DFT results

| crystal | symmetry | functional | remark | result |
|---|---|---|---|---|
| TaPt6Sn | P4/mmm | BEEF-vdW | - | formation energy -0.51 eV/atom |
| K2SCl6 | C2/m | PBEsol | doubtful | mean electron effective mass 0.48 m_e |
| Hf3TiS8 | C2/m | PBEsol | - | formation energy -1.43 eV/atom |
| Cs2GeCl5Br | I4mm | HISS | - | lowest optical phonon at the zone centre (negative if imaginary) 42.91 cm⁻¹ |